Relaxed structures from a DFT study of interstitial Ge at the 30° Shockley partial in Si (Fd-3m)

They can include metastable forms and reference structures, such as a clean host or a free molecule. Learned potentials proposed many of the starting structures, and made any amorphous part.

The defect in the perfect supercell (GeSi576, charge +2), relaxed in r2SCAN:
577
Lattice="20.0042 -18.8602 0 20.0042 18.8602 0 0 0 15.3993" pbc="T T T"
Si 20.005 -16.501 0.001
Si 22.228 -15.718 0.001
Si 15.559 -13.355 0.001
Si 22.224 -13.361 0.001
Si 17.782 -12.572 0.001
Si 24.447 -12.578 0.002
Si 11.114 -10.212 0.001
Si 17.778 -10.215 0.001
Si 24.441 -10.222 0.002
Si 13.336 -9.428 0.001
Si 20.001 -9.431 0.002
Si 26.665 -9.438 0.006
Si 13.335 -7.071 0
Si 19.995 -7.074 0.002
Si 26.654 -7.082 0.008
Si 8.892 -6.286 0
Si 15.557 -6.286 0.001
Si 22.215 -6.286 0.006
Si 28.869 -6.277 0.027
Si 8.892 -3.929 0
Si 15.557 -3.93 0
Si 22.219 -3.929 0.001
Si 28.886 -3.923 0.011
Si 35.572 -3.926 0.012
Si 4.449 -3.143 0.001
Si 11.114 -3.144 0
Si 17.779 -3.144 0.001
Si 24.441 -3.139 0.005
Si 31.1 -3.122 0.027
Si 4.447 -0.786 0.001
Si 11.114 -0.788 0
Si 17.781 -0.788 0
Si 24.444 -0.782 0.001
Si 31.12 -0.765 0.008
Si 37.791 -0.782 0.003
Si 0.005 0.002 0.001
Si 6.67 -0.002 0
Si 13.336 -0.003 0
Si 20.002 0 0.001
Si 26.665 0.007 0.005
Si 33.345 0.01 0.006
Si 6.667 2.355 0.001
Si 13.337 2.353 0.001
Si 20.005 2.356 0.001
Si 26.671 2.364 0.001
Si 33.343 2.367 0.003
Si 8.891 3.137 0.001
Si 15.56 3.137 0
Si 22.226 3.144 0.001
Si 35.566 3.149 0.002
Si 28.891 3.155 0.006
Si 8.889 5.494 0.003
Si 15.564 5.494 0.002
Si 22.229 5.501 0.001
Si 28.894 5.51 0.002
Si 11.113 6.275 0.001
Si 17.786 6.281 0.002
Si 24.451 6.288 0.001
Si 31.118 6.292 0.002
Si 11.113 8.635 0.012
Si 17.791 8.638 0.004
Si 24.453 8.645 0.001
Si 13.349 9.381 0.019
Si 20.012 9.428 0.001
Si 26.674 9.432 0.001
Si 20.012 11.785 0.002
Si 26.675 11.789 0
Si 15.61 12.578 0.019
Si 22.234 12.574 0
Si 22.231 14.931 0.001
Si 17.792 15.721 0.001
Si 13.432 11.72 0.155
Si 18.895 -15.715 1.926
Si 18.892 -13.358 1.926
Si 25.558 -13.364 1.926
Si 14.448 -12.57 1.926
Si 21.114 -12.574 1.926
Si 14.446 -10.213 1.926
Si 21.111 -10.218 1.926
Si 27.778 -10.224 1.928
Si 10.003 -9.428 1.926
Si 16.669 -9.429 1.926
Si 23.333 -9.432 1.927
Si 10.002 -7.071 1.925
Si 16.666 -7.072 1.926
Si 23.328 -7.076 1.927
Si 30.006 -7.085 1.932
Si 12.224 -6.286 1.925
Si 18.887 -6.287 1.927
Si 25.549 -6.285 1.932
Si 5.559 -3.929 1.925
Si 12.224 -3.929 1.925
Si 18.889 -3.93 1.925
Si 25.553 -3.929 1.927
Si 32.241 -3.925 1.932
Si 7.781 -3.144 1.925
Si 14.447 -3.144 1.925
Si 21.111 -3.142 1.926
Si 27.772 -3.135 1.934
Si 34.459 -3.135 1.931
Si 1.115 -0.785 1.926
Si 7.78 -0.787 1.925
Si 14.447 -0.788 1.925
Si 21.113 -0.786 1.926
Si 27.781 -0.779 1.927
Si 34.457 -0.778 1.929
Si 3.337 0 1.926
Si 10.003 -0.004 1.925
Si 16.67 -0.003 1.925
Si 23.334 0.003 1.927
Si 30.001 0.011 1.932
Si 36.68 0.005 1.927
Si 3.334 2.357 1.926
Si 10.002 2.353 1.926
Si 16.672 2.353 1.925
Si 23.337 2.359 1.926
Si 30.006 2.368 1.927
Si 36.676 2.362 1.926
Si 5.557 3.14 1.926
Si 12.224 3.137 1.925
Si 18.894 3.14 1.926
Si 25.558 3.147 1.926
Si 32.229 3.15 1.927
Si 12.227 5.494 1.928
Si 18.898 5.497 1.926
Si 25.562 5.504 1.926
Si 32.229 5.507 1.926
Si 7.777 6.279 1.927
Si 14.454 6.265 1.933
Si 21.119 6.285 1.926
Si 27.783 6.292 1.927
Si 14.465 8.618 1.945
Si 21.122 8.642 1.926
Si 27.785 8.648 1.926
Si 9.997 9.42 1.931
Si 16.681 9.423 1.929
Si 23.343 9.43 1.926
Si 16.701 11.78 1.945
Si 23.344 11.787 1.925
Si 18.916 12.575 1.933
Si 25.565 12.575 1.925
Si 18.9 14.931 1.928
Si 21.122 15.719 1.926
Si 32.221 -6.282 1.966
Si 13.334 -7.071 3.85
Si 8.892 -6.286 3.85
Si 28.886 -6.285 3.848
Si 15.557 -3.93 3.85
Si 22.221 -3.93 3.85
Si 28.894 -3.928 3.849
Si 17.779 -3.144 3.85
Si 24.442 -3.14 3.85
Si 31.113 -3.136 3.848
Si 17.78 -0.787 3.85
Si 20.005 -16.501 3.85
Si 22.228 -15.717 3.85
Si 15.559 -13.356 3.85
Si 22.224 -13.361 3.85
Si 17.781 -12.572 3.85
Si 24.447 -12.577 3.85
Si 11.113 -10.213 3.85
Si 17.779 -10.215 3.85
Si 24.444 -10.22 3.85
Si 13.336 -9.428 3.85
Si 20.001 -9.43 3.85
Si 26.666 -9.434 3.85
Si 19.998 -7.074 3.85
Si 26.666 -7.078 3.85
Si 15.556 -6.286 3.85
Si 22.22 -6.286 3.85
Si 8.892 -3.929 3.85
Si 35.573 -3.928 3.852
Si 4.449 -3.143 3.85
Si 11.114 -3.145 3.85
Si 4.447 -0.786 3.85
Si 11.114 -0.788 3.85
Si 24.446 -0.783 3.85
Si 31.121 -0.778 3.85
Si 37.791 -0.783 3.851
Si 0.005 0.002 3.85
Si 6.67 -0.002 3.85
Si 13.336 -0.003 3.85
Si 20.002 0 3.85
Si 26.666 0.006 3.85
Si 33.342 0.007 3.851
Si 6.668 2.355 3.85
Si 13.337 2.353 3.85
Si 20.005 2.356 3.851
Si 26.671 2.363 3.85
Si 33.342 2.364 3.85
Si 8.89 3.138 3.85
Si 15.562 3.131 3.852
Si 22.226 3.144 3.85
Si 35.565 3.148 3.85
Si 28.892 3.15 3.851
Si 8.89 5.495 3.85
Si 15.568 5.485 3.854
Si 22.229 5.501 3.851
Si 28.895 5.507 3.85
Si 11.113 6.278 3.851
Si 17.787 6.28 3.852
Si 24.45 6.288 3.85
Si 31.117 6.291 3.85
Si 11.115 8.634 3.852
Si 17.792 8.637 3.853
Si 24.453 8.645 3.85
Si 13.337 9.419 3.854
Si 20.013 9.427 3.852
Si 26.674 9.433 3.85
Si 13.351 11.777 3.864
Si 20.022 11.784 3.854
Si 26.674 11.789 3.85
Si 15.569 12.576 3.854
Si 22.24 12.574 3.852
Si 22.231 14.931 3.851
Si 17.79 15.721 3.851
Si 18.895 -15.715 5.775
Si 18.892 -13.358 5.775
Si 25.558 -13.363 5.774
Si 14.448 -12.57 5.775
Si 21.114 -12.574 5.775
Si 14.446 -10.214 5.775
Si 21.111 -10.218 5.775
Si 27.779 -10.224 5.772
Si 10.003 -9.428 5.775
Si 16.669 -9.429 5.775
Si 23.333 -9.432 5.774
Si 10.002 -7.071 5.775
Si 16.666 -7.072 5.774
Si 23.33 -7.076 5.774
Si 30.007 -7.083 5.765
Si 12.224 -6.286 5.775
Si 18.887 -6.286 5.773
Si 25.551 -6.285 5.77
Si 32.222 -6.282 5.762
Si 5.559 -3.929 5.775
Si 12.224 -3.929 5.775
Si 18.889 -3.93 5.775
Si 25.553 -3.929 5.773
Si 32.239 -3.926 5.765
Si 7.781 -3.144 5.775
Si 14.447 -3.145 5.775
Si 21.11 -3.142 5.774
Si 27.772 -3.135 5.765
Si 34.458 -3.135 5.772
Si 1.115 -0.785 5.775
Si 7.78 -0.787 5.775
Si 14.447 -0.788 5.775
Si 21.113 -0.786 5.775
Si 27.781 -0.779 5.773
Si 34.457 -0.779 5.773
Si 3.337 0 5.775
Si 10.003 -0.003 5.775
Si 16.67 -0.005 5.776
Si 23.334 0.003 5.774
Si 30.002 0.009 5.77
Si 36.68 0.005 5.774
Si 3.334 2.357 5.775
Si 10.002 2.353 5.775
Si 16.673 2.351 5.777
Si 23.337 2.359 5.775
Si 30.007 2.367 5.774
Si 36.676 2.362 5.775
Si 5.557 3.14 5.775
Si 12.225 3.137 5.775
Si 18.894 3.14 5.776
Si 25.558 3.147 5.774
Si 32.229 3.149 5.774
Si 12.227 5.493 5.774
Si 18.898 5.497 5.776
Si 25.561 5.504 5.775
Si 32.229 5.506 5.775
Si 7.777 6.28 5.774
Si 14.452 6.272 5.774
Si 21.119 6.285 5.776
Si 27.782 6.292 5.774
Si 14.46 8.627 5.768
Si 21.122 8.641 5.776
Si 27.785 8.649 5.775
Si 9.997 9.421 5.771
Si 16.679 9.424 5.775
Si 23.343 9.43 5.776
Si 16.691 11.781 5.768
Si 23.347 11.787 5.777
Si 18.909 12.575 5.774
Si 25.567 12.575 5.776
Si 18.901 14.931 5.774
Si 21.122 15.719 5.776
Si 13.392 11.748 7.62
Si 20.005 -16.501 7.699
Si 22.228 -15.718 7.7
Si 15.558 -13.355 7.699
Si 22.224 -13.361 7.699
Si 17.781 -12.572 7.699
Si 24.447 -12.578 7.699
Si 11.114 -10.212 7.7
Si 17.778 -10.215 7.7
Si 24.442 -10.221 7.698
Si 13.336 -9.428 7.7
Si 20 -9.431 7.699
Si 26.665 -9.437 7.694
Si 13.335 -7.071 7.7
Si 19.994 -7.074 7.698
Si 26.657 -7.082 7.694
Si 8.893 -6.286 7.701
Si 15.557 -6.286 7.7
Si 22.214 -6.286 7.694
Si 28.873 -6.278 7.67
Si 8.892 -3.929 7.7
Si 15.557 -3.93 7.7
Si 22.219 -3.929 7.699
Si 28.886 -3.923 7.687
Si 35.574 -3.927 7.69
Si 4.449 -3.143 7.7
Si 11.114 -3.145 7.7
Si 17.779 -3.145 7.7
Si 24.44 -3.139 7.694
Si 31.102 -3.126 7.67
Si 4.447 -0.786 7.7
Si 11.114 -0.788 7.7
Si 17.781 -0.788 7.701
Si 24.444 -0.782 7.699
Si 31.121 -0.768 7.694
Si 37.791 -0.782 7.698
Si 0.005 0.002 7.7
Si 6.67 -0.002 7.7
Si 13.336 -0.004 7.7
Si 20.002 -0.001 7.7
Si 26.665 0.007 7.694
Si 33.345 0.01 7.695
Si 6.667 2.355 7.699
Si 13.338 2.353 7.7
Si 20.005 2.356 7.701
Si 26.67 2.365 7.699
Si 33.342 2.367 7.698
Si 8.89 3.137 7.7
Si 15.56 3.136 7.701
Si 22.226 3.144 7.7
Si 35.566 3.148 7.699
Si 28.89 3.155 7.694
Si 8.889 5.494 7.698
Si 15.565 5.492 7.699
Si 22.23 5.5 7.701
Si 28.894 5.511 7.698
Si 11.113 6.275 7.699
Si 17.786 6.281 7.701
Si 24.451 6.288 7.7
Si 31.118 6.291 7.699
Si 11.115 8.633 7.689
Si 17.791 8.638 7.699
Si 24.453 8.645 7.701
Si 13.343 9.398 7.694
Si 20.012 9.428 7.7
Si 26.674 9.432 7.7
Si 20.015 11.785 7.699
Si 26.675 11.789 7.701
Si 15.592 12.578 7.694
Si 22.235 12.574 7.701
Si 22.232 14.931 7.7
Si 17.793 15.721 7.699
Si 32.269 -6.315 9.543
Si 18.896 -15.715 9.624
Si 18.891 -13.358 9.624
Si 25.556 -13.364 9.624
Si 14.449 -12.569 9.624
Si 21.114 -12.575 9.624
Si 14.447 -10.212 9.625
Si 21.108 -10.219 9.624
Si 27.771 -10.226 9.619
Si 10.003 -9.428 9.625
Si 16.669 -9.429 9.625
Si 23.331 -9.435 9.622
Si 10.003 -7.071 9.625
Si 16.667 -7.072 9.625
Si 23.314 -7.078 9.62
Si 29.981 -7.107 9.581
Si 12.225 -6.286 9.625
Si 18.889 -6.287 9.624
Si 25.532 -6.282 9.603
Si 5.559 -3.929 9.625
Si 12.225 -3.929 9.625
Si 18.889 -3.93 9.625
Si 25.543 -3.927 9.624
Si 32.253 -3.894 9.581
Si 7.781 -3.144 9.625
Si 14.447 -3.145 9.625
Si 21.11 -3.142 9.624
Si 27.761 -3.128 9.596
Si 34.484 -3.128 9.623
Si 1.115 -0.785 9.624
Si 7.78 -0.787 9.625
Si 14.447 -0.788 9.625
Si 21.112 -0.786 9.625
Si 27.775 -0.769 9.624
Si 34.457 -0.77 9.619
Si 3.337 0 9.625
Si 10.003 -0.004 9.625
Si 16.67 -0.003 9.625
Si 23.333 0.003 9.624
Si 29.992 0.026 9.603
Si 36.684 0.006 9.624
Si 3.333 2.356 9.624
Si 10.002 2.353 9.624
Si 16.672 2.354 9.626
Si 23.337 2.36 9.625
Si 30.004 2.382 9.62
Si 36.676 2.364 9.624
Si 5.557 3.139 9.624
Si 12.225 3.135 9.625
Si 18.894 3.14 9.626
Si 25.558 3.147 9.624
Si 32.231 3.152 9.622
Si 12.227 5.493 9.623
Si 18.897 5.497 9.625
Si 25.562 5.504 9.625
Si 32.23 5.509 9.624
Si 7.777 6.276 9.624
Si 14.452 6.271 9.625
Si 21.118 6.285 9.626
Si 27.783 6.291 9.625
Si 14.463 8.628 9.618
Si 21.121 8.642 9.625
Si 27.785 8.648 9.625
Si 9.999 9.394 9.623
Si 16.682 9.422 9.625
Si 23.342 9.43 9.626
Si 16.69 11.778 9.618
Si 23.343 11.787 9.626
Si 18.909 12.575 9.624
Si 25.565 12.574 9.626
Si 18.901 14.931 9.623
Si 21.123 15.719 9.625
Si 20.004 -16.502 11.55
Si 22.227 -15.72 11.55
Si 15.56 -13.351 11.55
Si 22.22 -13.364 11.55
Si 17.783 -12.57 11.55
Si 24.444 -12.584 11.55
Si 17.779 -10.214 11.55
Si 24.431 -10.229 11.549
Si 26.658 -9.461 11.549
Si 13.336 -9.428 11.55
Si 20.002 -9.43 11.55
Si 13.335 -7.071 11.55
Si 19.997 -7.074 11.55
Si 26.562 -7.111 11.548
Si 8.892 -6.286 11.55
Si 15.557 -6.286 11.55
Si 22.217 -6.285 11.55
Si 28.794 -6.316 11.539
Si 8.892 -3.929 11.55
Si 15.557 -3.93 11.55
Si 22.218 -3.929 11.55
Si 28.844 -3.893 11.546
Si 35.581 -3.923 11.549
Si 11.114 -3.144 11.55
Si 17.779 -3.144 11.55
Si 24.438 -3.137 11.549
Si 31.112 -3.038 11.539
Si 4.447 -0.787 11.55
Si 11.114 -0.788 11.55
Si 24.443 -0.781 11.55
Si 37.791 -0.78 11.55
Si 31.117 -0.669 11.548
Si 0.006 0.002 11.55
Si 6.669 -0.003 11.55
Si 13.336 -0.003 11.55
Si 26.663 0.008 11.55
Si 33.365 0.024 11.55
Si 6.667 2.354 11.55
Si 33.346 2.38 11.55
Si 8.89 3.136 11.55
Si 35.571 3.154 11.55
Si 8.887 5.493 11.55
Si 11.113 6.267 11.55
Si 11.113 8.625 11.548
Si 13.34 9.39 11.546
Si 13.397 11.744 11.522
Si 15.598 12.583 11.546
Si 17.799 15.723 11.55
Si 11.114 -10.212 11.55
Si 31.115 -5.499 11.559
Si 4.449 -3.143 11.55
Si 17.781 -0.788 11.55
Si 20.002 0 11.55
Si 13.337 2.354 11.55
Si 20.005 2.356 11.55
Si 26.67 2.366 11.55
Si 15.56 3.137 11.551
Si 22.226 3.144 11.55
Si 28.891 3.152 11.55
Si 15.565 5.494 11.551
Si 22.229 5.501 11.55
Si 28.895 5.509 11.55
Si 17.786 6.281 11.551
Si 24.451 6.288 11.55
Si 31.118 6.291 11.55
Si 17.791 8.638 11.55
Si 24.453 8.645 11.55
Si 20.012 9.428 11.55
Si 26.674 9.432 11.55
Si 20.013 11.785 11.551
Si 26.675 11.789 11.55
Si 22.234 12.574 11.551
Si 22.231 14.931 11.55
Si 18.896 -15.714 13.475
Si 18.891 -13.357 13.475
Si 25.555 -13.366 13.476
Si 14.449 -12.569 13.475
Si 21.114 -12.575 13.475
Si 14.447 -10.213 13.475
Si 21.109 -10.218 13.475
Si 27.768 -10.23 13.48
Si 10.003 -9.428 13.475
Si 16.669 -9.429 13.475
Si 23.331 -9.434 13.477
Si 10.003 -7.071 13.475
Si 16.667 -7.072 13.475
Si 23.316 -7.078 13.479
Si 29.951 -7.116 13.509
Si 12.225 -6.286 13.475
Si 18.888 -6.287 13.475
Si 25.534 -6.282 13.495
Si 5.559 -3.929 13.475
Si 12.224 -3.929 13.475
Si 18.889 -3.93 13.475
Si 25.544 -3.927 13.474
Si 32.251 -3.863 13.509
Si 7.781 -3.144 13.475
Si 14.447 -3.144 13.475
Si 21.11 -3.142 13.475
Si 27.763 -3.129 13.5
Si 34.487 -3.124 13.475
Si 1.114 -0.785 13.475
Si 7.78 -0.787 13.475
Si 14.447 -0.788 13.475
Si 21.112 -0.785 13.475
Si 27.776 -0.77 13.474
Si 34.46 -0.766 13.48
Si 3.337 -0.001 13.475
Si 10.003 -0.003 13.475
Si 16.67 -0.003 13.475
Si 23.333 0.003 13.476
Si 29.993 0.024 13.495
Si 36.686 0.009 13.476
Si 3.333 2.356 13.475
Si 10.002 2.354 13.475
Si 16.672 2.354 13.475
Si 23.337 2.36 13.475
Si 30.004 2.38 13.479
Si 36.677 2.366 13.476
Si 5.556 3.138 13.475
Si 12.225 3.136 13.475
Si 18.894 3.141 13.475
Si 25.558 3.147 13.476
Si 32.231 3.152 13.478
Si 12.227 5.493 13.477
Si 18.897 5.497 13.476
Si 25.562 5.504 13.475
Si 32.23 5.509 13.475
Si 7.775 6.273 13.476
Si 14.45 6.275 13.475
Si 21.118 6.285 13.475
Si 27.783 6.291 13.475
Si 14.462 8.634 13.48
Si 21.121 8.642 13.476
Si 27.785 8.648 13.475
Si 9.995 9.39 13.474
Si 16.682 9.422 13.476
Si 23.342 9.43 13.475
Si 16.684 11.777 13.48
Si 23.343 11.787 13.475
Si 18.904 12.575 13.475
Si 25.565 12.574 13.475
Si 18.901 14.931 13.477
Si 21.123 15.718 13.475
Ge 32.302 -6.338 13.598
